{"formula": "BaRuAs", "sg": "P4/nmm", "xc": "PBEsol+DMFT", "maximum long-time d-shell magnetic moment in the paramagnetic phase [μB]": 0.105, "largest equal-time local magnetic moment of any d shell [μB]": 1.474, "quasiparticle mass enhancement 1/Z": 1.077}
{"formula": "trigonal Ti₃AsO₂", "sg": "P3̄m1", "case": "in the unit cell of Ti₃PO₂", "xc": "PBEsol+DMFT", "maximum long-time d-shell magnetic moment in the paramagnetic phase [μB]": 0.250, "largest equal-time local magnetic moment of any d shell [μB]": 1.588, "quasiparticle mass enhancement 1/Z": 1.338}
{"formula": "orthorhombic V₂CrRh₅", "sg": "Amm2", "case": "ordered Amm2 structure with 50% unlike-atom pairs", "xc": "PBEsol+DMFT", "maximum long-time d-shell magnetic moment in the paramagnetic phase [μB]": 0.986, "largest equal-time local magnetic moment of any d shell [μB]": 2.380, "quasiparticle mass enhancement 1/Z": 1.522}
{"formula": "tetragonal MnFe₂Ni", "sg": "P4/mmm", "case": "(001) in-plane biaxial strain of -0.8%", "xc": "PBEsol+DMFT", "maximum long-time d-shell magnetic moment in the paramagnetic phase [μB]": 1.063, "largest equal-time local magnetic moment of any d shell [μB]": 2.152, "quasiparticle mass enhancement 1/Z": 2.255}
{"formula": "cubic Mn₂CoSi", "sg": "F4̄3m", "xc": "PBEsol+DMFT", "maximum long-time d-shell magnetic moment in the paramagnetic phase [μB]": 3.071, "largest equal-time local magnetic moment of any d shell [μB]": 3.334}
{"formula": "tetragonal Nb₃Fe₂Cu", "sg": "P4/mmm", "case": "in the unit cell of Hf₃Fe₂Cu", "xc": "PBEsol+DMFT", "maximum long-time d-shell magnetic moment in the paramagnetic phase [μB]": 1.100, "largest equal-time local magnetic moment of any d shell [μB]": 2.000, "quasiparticle mass enhancement 1/Z": 2.307}
{"formula": "monoclinic TaRh", "sg": "P2₁/m", "xc": "PBEsol+DMFT", "maximum long-time d-shell magnetic moment in the paramagnetic phase [μB]": 0.031, "largest equal-time local magnetic moment of any d shell [μB]": 1.257, "quasiparticle mass enhancement 1/Z": 1.037}
{"formula": "monoclinic CrMn₂I₆", "sg": "C2/m", "case": "(001) in-plane biaxial strain of -0.5%", "xc": "PBEsol+DMFT", "maximum long-time d-shell magnetic moment in the paramagnetic phase [μB]": 4.875, "largest equal-time local magnetic moment of any d shell [μB]": 4.888}
{"formula": "monoclinic NaNiO₂", "sg": "P2/c", "case": "in the unit cell of NaMnO₂", "xc": "PBEsol+DMFT", "maximum long-time d-shell magnetic moment in the paramagnetic phase [μB]": 1.019, "largest equal-time local magnetic moment of any d shell [μB]": 1.338}
{"formula": "NiWO4", "sg": "P2/c", "case": "-1% biaxial strain in the (010) plane", "xc": "PBEsol+DMFT", "maximum long-time d-shell magnetic moment in the paramagnetic phase [μB]": 1.829, "largest equal-time local magnetic moment of any d shell [μB]": 1.881}
{"formula": "tetragonal ZrNiGe", "sg": "P4/nmm", "case": "15 GPa", "xc": "PBEsol+DMFT", "maximum long-time d-shell magnetic moment in the paramagnetic phase [μB]": 0.109, "largest equal-time local magnetic moment of any d shell [μB]": 0.999, "quasiparticle mass enhancement 1/Z": 1.273}
{"formula": "rhombohedral Co₃PO₈", "sg": "R3̄m", "case": "20 GPa", "xc": "PBEsol+DMFT", "maximum long-time d-shell magnetic moment in the paramagnetic phase [μB]": 0.598, "largest equal-time local magnetic moment of any d shell [μB]": 1.394, "quasiparticle mass enhancement 1/Z": 2.099}
{"formula": "CaVO2H", "sg": "P4/mmm", "xc": "PBEsol+DMFT", "maximum long-time d-shell magnetic moment in the paramagnetic phase [μB]": 1.725, "largest equal-time local magnetic moment of any d shell [μB]": 2.169, "quasiparticle mass enhancement 1/Z": 5.052}
{"formula": "Fe4C2AsSe", "sg": "P-6m2", "xc": "PBEsol+DMFT", "maximum long-time d-shell magnetic moment in the paramagnetic phase [μB]": 0.863, "largest equal-time local magnetic moment of any d shell [μB]": 1.928, "quasiparticle mass enhancement 1/Z": 1.922}
{"formula": "MoNb3CrN5", "sg": "Imm2", "xc": "PBEsol+DMFT", "maximum long-time d-shell magnetic moment in the paramagnetic phase [μB]": 2.651, "largest equal-time local magnetic moment of any d shell [μB]": 2.916}
{"formula": "orthorhombic VZnHgGa", "sg": "Pmma", "xc": "PBEsol+DMFT", "maximum long-time d-shell magnetic moment in the paramagnetic phase [μB]": 1.147, "largest equal-time local magnetic moment of any d shell [μB]": 2.321, "quasiparticle mass enhancement 1/Z": 2.020}
{"formula": "orthorhombic Ni₅Al", "sg": "Pmmn", "xc": "PBEsol+DMFT", "maximum long-time d-shell magnetic moment in the paramagnetic phase [μB]": 0.205, "largest equal-time local magnetic moment of any d shell [μB]": 1.018, "quasiparticle mass enhancement 1/Z": 1.830}
{"formula": "orthorhombic La₂CuO₄", "xc": "PBEsol+DMFT", "maximum long-time d-shell magnetic moment in the paramagnetic phase [μB]": 0.794, "largest equal-time local magnetic moment of any d shell [μB]": 0.919}
{"formula": "cubic TiFeRhGe", "sg": "F4̄3m", "case": "in the unit cell of MnFeRhGe", "xc": "PBEsol+DMFT", "maximum long-time d-shell magnetic moment in the paramagnetic phase [μB]": 0.906, "largest equal-time local magnetic moment of any d shell [μB]": 1.820, "quasiparticle mass enhancement 1/Z": 2.146}
{"formula": "BeMnS2", "sg": "I-42d", "case": "at 4.5 GPa", "xc": "PBEsol+DMFT", "maximum long-time d-shell magnetic moment in the paramagnetic phase [μB]": 4.733, "largest equal-time local magnetic moment of any d shell [μB]": 4.761}
{"formula": "tetragonal YMn₂Co₂", "sg": "I4/mmm", "xc": "PBEsol+DMFT", "maximum long-time d-shell magnetic moment in the paramagnetic phase [μB]": 3.259, "largest equal-time local magnetic moment of any d shell [μB]": 3.488}
{"formula": "CsCl-type RuAl", "case": "shear strain of +4.5% between the [001] and [110] directions", "xc": "PBEsol+DMFT", "maximum long-time d-shell magnetic moment in the paramagnetic phase [μB]": 0.141, "largest equal-time local magnetic moment of any d shell [μB]": 1.406, "quasiparticle mass enhancement 1/Z": 1.208}
{"formula": "cubic VMnFeAl", "sg": "F4̄3m", "xc": "PBEsol+DMFT", "maximum long-time d-shell magnetic moment in the paramagnetic phase [μB]": 0.658, "largest equal-time local magnetic moment of any d shell [μB]": 1.992, "quasiparticle mass enhancement 1/Z": 1.592}
{"formula": "hexagonal Hf₃Zr₃NiSb₂", "sg": "P6̄2m", "xc": "PBEsol+DMFT", "maximum long-time d-shell magnetic moment in the paramagnetic phase [μB]": 0.042, "largest equal-time local magnetic moment of any d shell [μB]": 1.082, "quasiparticle mass enhancement 1/Z": 1.023}
{"formula": "rhombohedral W₄Mo₃", "sg": "R3̄m", "case": "(0001) in-plane biaxial strain of -2.4%", "xc": "PBEsol+DMFT", "maximum long-time d-shell magnetic moment in the paramagnetic phase [μB]": 0.066, "largest equal-time local magnetic moment of any d shell [μB]": 1.725, "quasiparticle mass enhancement 1/Z": 1.041}
{"formula": "tetragonal TiAuAg", "sg": "I4mm", "case": "in the unit cell of ScAuAg", "xc": "PBEsol+DMFT", "maximum long-time d-shell magnetic moment in the paramagnetic phase [μB]": 0.600, "largest equal-time local magnetic moment of any d shell [μB]": 1.760, "quasiparticle mass enhancement 1/Z": 1.717}
{"formula": "tetragonal V₄Fe₅Ge", "sg": "P4/mmm", "xc": "PBEsol+DMFT", "maximum long-time d-shell magnetic moment in the paramagnetic phase [μB]": 0.794, "largest equal-time local magnetic moment of any d shell [μB]": 1.877, "quasiparticle mass enhancement 1/Z": 1.850}
{"formula": "triclinic V₃Mn₂ReCo₃Pt₃", "sg": "P1̄", "case": "(100) in-plane biaxial strain of -1.5%", "xc": "PBEsol+DMFT", "maximum long-time d-shell magnetic moment in the paramagnetic phase [μB]": 1.688, "largest equal-time local magnetic moment of any d shell [μB]": 2.547, "quasiparticle mass enhancement 1/Z": 2.582}
{"formula": "trigonal Cd₅CuO₆", "sg": "P31m", "xc": "PBEsol+DMFT", "maximum long-time d-shell magnetic moment in the paramagnetic phase [μB]": 0.941, "largest equal-time local magnetic moment of any d shell [μB]": 0.976}
{"formula": "tetragonal FeNi₄Ga₃", "sg": "P4/mmm", "xc": "PBEsol+DMFT", "maximum long-time d-shell magnetic moment in the paramagnetic phase [μB]": 2.474, "largest equal-time local magnetic moment of any d shell [μB]": 2.710}
{"formula": "MnP-type PdSi", "sg": "Pnma", "case": "+1.5% uniaxial strain along [010]", "xc": "PBEsol+DMFT", "maximum long-time d-shell magnetic moment in the paramagnetic phase [μB]": 0.000, "largest equal-time local magnetic moment of any d shell [μB]": 0.780, "quasiparticle mass enhancement 1/Z": 1.012}
{"formula": "tetragonal FeNi₄Zn₃", "sg": "P4/mmm", "xc": "PBEsol+DMFT", "maximum long-time d-shell magnetic moment in the paramagnetic phase [μB]": 2.299, "largest equal-time local magnetic moment of any d shell [μB]": 2.616}